Formula & Symmetry & Case & Theory & Remark & Result \\
\hline
rhombohedral Ta2Nb3Ti2 & No. 166 & - & PET-OMat-S (machine-learned potential) & - & Voigt–Reuss–Hill shear modulus 18.96 GPa; Young's modulus (Voigt–Reuss–Hill average) 54.53 GPa; elastic stiffness constant C11 172.4 GPa; elastic stiffness constant C12 131.4 GPa; elastic stiffness constant C13 137.3 GPa; elastic stiffness constant C33 168.4 GPa \\
monoclinic ordered ZnSiP1.5Sb0.5 & No. 5 & - & PET-OMat-S (machine-learned potential) & - & Voigt–Reuss–Hill shear modulus 45.46 GPa; Young's modulus (Voigt–Reuss–Hill average) 112.6 GPa; νH 0.239; polycrystalline longitudinal elastic wave velocity vl 5.816 km/s; polycrystalline transverse sound velocity 3.408 km/s; Debye temperature ΘD from the average sound velocity 405.8 K \\
rhombohedral Nb3WS6 & No. 146 & - & PET-OMAD-S (machine-learned potential) & - & Voigt–Reuss–Hill shear modulus 77.48 GPa; Young's modulus (Voigt–Reuss–Hill average) 195.2 GPa; elastic stiffness constant C11 188.7 GPa; elastic stiffness constant C12 80.49 GPa; elastic stiffness constant C13 109.7 GPa; elastic stiffness constant C33 274.1 GPa \\
cubic PuCo2 & No. 227 & - & MACE-MPA-0 (machine-learned potential) & - & Voigt–Reuss–Hill shear modulus 32.43 GPa; Young's modulus (Voigt–Reuss–Hill average) 90.70 GPa; elastic stiffness constant C11 177.2 GPa; elastic stiffness constant C12 134.5 GPa; elastic stiffness constant C44 42.90 GPa; νH 0.398 \\
monoclinic Y2Ru2Ga3 & No. 12 & - & SevenNet-l3i5 (machine-learned potential) & - & Voigt–Reuss–Hill shear modulus 26.33 GPa; Young's modulus (Voigt–Reuss–Hill average) 72.59 GPa; νH 0.379; polycrystalline longitudinal elastic wave velocity vl 4.284 km/s; polycrystalline transverse sound velocity 1.893 km/s; Debye temperature ΘD from the average sound velocity 238.3 K \\
TaMo6 & R-3m & - & PET-MAD-S 1.6 (machine-learned potential) & - & Voigt–Reuss–Hill shear modulus 93.44 GPa; Young's modulus (Voigt–Reuss–Hill average) 238.1 GPa; ΔE relative to I4/mmm -2.74 meV per atom; νH 0.274; polycrystalline longitudinal elastic wave velocity vl 5.175 km/s; polycrystalline transverse sound velocity 2.889 km/s \\
orthorhombic MnFe14Co & No. 65 & - & PET-OMat-S (machine-learned potential) & - & Voigt–Reuss–Hill shear modulus 83.56 GPa; Young's modulus (Voigt–Reuss–Hill average) 210.1 GPa; νH 0.257; polycrystalline longitudinal elastic wave velocity vl 5.595 km/s; polycrystalline transverse sound velocity 3.199 km/s; Debye temperature ΘD from the average sound velocity 470.4 K \\
tetragonal AuCu2Ag & No. 123 & - & EAM (force field) & - & Voigt–Reuss–Hill shear modulus 28.21 GPa; Young's modulus (Voigt–Reuss–Hill average) 78.74 GPa; elastic stiffness constant C11 174.4 GPa; elastic stiffness constant C12 101.5 GPa; elastic stiffness constant C13 123.3 GPa; elastic stiffness constant C33 122.1 GPa \\
tetragonal MoCo2Al3 & No. 123 & - & SevenNet-0 (machine-learned potential) & doubtful: it relaxed to a cell whose proportions differ from the given one's by over 8% & Voigt–Reuss–Hill shear modulus 53.14 GPa; Young's modulus (Voigt–Reuss–Hill average) 146.1 GPa; elastic stiffness constant C11 227.7 GPa; elastic stiffness constant C12 177.3 GPa; elastic stiffness constant C13 173.6 GPa; elastic stiffness constant C33 243.4 GPa \\
Sr8InN4 & R-3m & - & PET-OMAD-S (machine-learned potential) & - & Voigt–Reuss–Hill shear modulus 10.47 GPa; Young's modulus (Voigt–Reuss–Hill average) 26.90 GPa; elastic stiffness constant C11 60.82 GPa; elastic stiffness constant C12 19.44 GPa; elastic stiffness constant C13 7.11 GPa; elastic stiffness constant C33 23.32 GPa \\
orthorhombic WCo5PtAl & No. 38 & - & MACE-MPA-0 (machine-learned potential) & - & Voigt–Reuss–Hill shear modulus 94.53 GPa; Young's modulus (Voigt–Reuss–Hill average) 249.4 GPa; νH 0.319; polycrystalline longitudinal elastic wave velocity vl 5.466 km/s; polycrystalline transverse sound velocity 2.818 km/s; Debye temperature ΘD from the average sound velocity 407.9 K \\
tetragonal Cs2PdMgBr6 & No. 139 & - & PET-MAD-S 1.6 (machine-learned potential) & - & Voigt–Reuss–Hill shear modulus 11.66 GPa; Young's modulus (Voigt–Reuss–Hill average) 28.86 GPa; elastic stiffness constant C11 42.20 GPa; elastic stiffness constant C12 15.45 GPa; elastic stiffness constant C13 7.55 GPa; elastic stiffness constant C33 26.34 GPa \\
rhombohedral KAu3S2 & No. 166 & - & MACE-MPA-0 (machine-learned potential) & - & Voigt–Reuss–Hill shear modulus 11.77 GPa; Young's modulus (Voigt–Reuss–Hill average) 32.60 GPa; elastic stiffness constant C11 61.85 GPa; elastic stiffness constant C12 35.88 GPa; elastic stiffness constant C13 37.61 GPa; elastic stiffness constant C33 80.65 GPa \\
orthorhombic Y2TaCo2 & No. 71 & - & SevenNet-0 (machine-learned potential) & - & Voigt–Reuss–Hill shear modulus 23.25 GPa; Young's modulus (Voigt–Reuss–Hill average) 64.98 GPa; νH 0.397; polycrystalline longitudinal elastic wave velocity vl 4.066 km/s; polycrystalline transverse sound velocity 1.679 km/s; Debye temperature ΘD from the average sound velocity 211.3 K \\
tetragonal BeZn4Te5 & No. 82 & lattice parameters set to BeCd4Te5 values & PET-MAD-S 1.6 (machine-learned potential) & - & Voigt–Reuss–Hill shear modulus 22.19 GPa; Young's modulus (Voigt–Reuss–Hill average) 50.20 GPa; elastic stiffness constant C11 49.10 GPa; elastic stiffness constant C12 7.74 GPa; elastic stiffness constant C13 11.27 GPa; elastic stiffness constant C33 45.46 GPa \\
Mo2W5 & R-3m & - & PET-MAD-S 1.6 (machine-learned potential) & - & Voigt–Reuss–Hill shear modulus 110.4 GPa; Young's modulus (Voigt–Reuss–Hill average) 285.1 GPa; elastic stiffness constant C11 375.7 GPa; elastic stiffness constant C12 154.7 GPa; elastic stiffness constant C13 156.4 GPa; elastic stiffness constant C33 366.2 GPa \\